Calculated properties

[HSE06] V_O in a-In-Ga-Zn-O (In:Ga:Zn = 3:1:2), electron chemical potential at the CBM, ½O2 as the reservoir (remark: a learned potential made the glass; not checked against measurements; some of its traps are shallow in r2SCAN, and may ionise in a larger cell): formation energy standard deviation among defect sites, charge 0 = 0.38 eV